Calculated properties

We ran r²SCAN on Ti₂Rh₉Sn [P4/mmm, no. 123] and found that its cell volume per atom is 14.3 Å^3/atom.